First-principles data

DFT-PBEsol run on Ga2AlP2Sb (P3m1) finished: average volume per atom = 23.1 Å³ per atom
GFN1-xTB (tight binding) run on ordered Zr₀.₂₅Ti₀.₇₅O₂ (C222), +1% [010] uniaxial strain (remark: doubtful) finished: harmonic mean of the directional hole effective masses = 3.700 m0
DFT-PBE run on La2YAl3O9 (Cmmm) finished: harmonic mean of the directional hole effective masses = 0.864 m0
DFT-PBE run on GeSc₂Te₄ (I4̄m2) (remark: without LO-TO splitting) finished: maximum zone-center phonon frequency (no LO-TO splitting) = 209 cm-1
vdW-DF-cx run on CdTiO₂Cl₂ (Pmm2) finished: formation energy from the elements = -2.06 eV atom⁻¹
MACE-MPA-0 (machine-learned potential) run on PbSc2ZrO6 (I-42m) finished: average volume per atom = 12.9 Å³ per atom
DFT-PBE run on ordered AlAs₀.₅P₀.₅ (P3m1), +3% (101̄0) biaxial strain finished: lattice parameter c = 6.707 angstrom, density = 2.874 g/cm^3, ⟨dNN⟩ = 2.435 angstrom, minimum first-shell coordination distance d_min of As = 2.463 angstrom, longest As–neighbour distance in the first coordination sphere = 2.544 angstrom, strain along the (101̄0) plane normal = -1.741 %
DFT-r2SCAN run on Sr₂AlTaO₆ (P4/mmm), at 2 GPa finished: a-axis lattice constant = 3.920 angstrom, lattice parameter c = 7.778 angstrom, density = 6.658 g/cm^3, ⟨dNN⟩ = 2.076 angstrom, minimum first-shell coordination distance d_min of Ta = 1.957 angstrom, longest Ta–neighbour distance in the first coordination sphere = 1.960 angstrom
DFT-PBEsol run on Li₂ZnTiH₈ (P1̄), at 10 GPa finished: density = 2.921 g/cm^3, ⟨dNN⟩ = 1.744 angstrom, minimum first-shell coordination distance d_min of Li = 1.766 angstrom, longest Li–neighbour distance in the first coordination sphere = 2.048 angstrom, dilatation ΔV/V = -21.71 %
DFT-PBE run on Li₃Au₅ (P3m1) finished: average DOS within approximately ±0.2 eV of the Fermi level = 0.329 states/eV per atom
PBE+U run on AgCu₃V₂F₁₂ (Cmmm) finished: total magnetic moment per atom = 0.11 Bohr magnetons per atom
AM05 run on HfWO₅ (I4mm) finished: average volume per atom = 19.1 Å³ per atom
DFT-PBEsol run on cubic ZnTe, +2% (001) biaxial strain (remark: doubtful) finished: mean electronic dielectric constant ε∞ = 9.222, zero-frequency electronic refractive index (directional average) = 3.037 [experiment: unstrained ZnTe (F-43m): electronic permittivity 7.28 (300 K), refractive index 2.7 (n_infinity, electronic long-wavelength limit)]
LDA+U run on BiTiO₃ (R3m) finished: average DOS within approximately ±0.2 eV of the Fermi level = 0.631 states/eV per atom
DFT-PBEsol run on TiGeSi2O8 (P3m1) (remark: doubtful) finished: harmonic mean of the directional hole effective masses = 1.904 m0
DFT-r2SCAN run on Ge₂ZnO₃ (C2/m) finished: harmonic mean of the directional hole effective masses = 1.197 m0